Simulation summary

According to DFT-PBEsol, a dilute Sn solute in Hf4N3 (R3m) has a heat of solution of Sn on Hf's site of 1.58 eV, a heat of solution of Sn on Hf's site at saturation of 2.36 eV and a change of volume by one atom of Sn on Hf's site of 2.2 Å³.